When the (110) surface plane of tetragonal Hf8Sn (space group #139) (13.4-Å-thick slab) is calculated with HISS, the electron work function is 4.00 eV.
When a neutral Sc vacancy (next to 8 Mg and 4 Sc) in Mg3Sc4Hf (space group P4/mmm) (32-atom cell, from the pure elements) is calculated with DFT (PBEsol), the defect formation enthalpy ΔHf is 1.55 eV.
We ran DFT (PBEsol) on monoclinic ordered Mg0.25Zn0.5Hg0.25S0.25Se0.75 (space group #6) and found that its CBM effective mass is 0.08 m0.
When a rubidium dopant on a barium site (Rb_Ba) (site 1 of 2) in orthorhombic Ba4GaO8Ta (space group #65) (with 25% rubidium) is calculated with BEEF-vdW, the computed largest energy gap near the Fermi level is 3.784 eV and the computed HOMO-LUMO energy gap ΔEHL is 0.000 eV.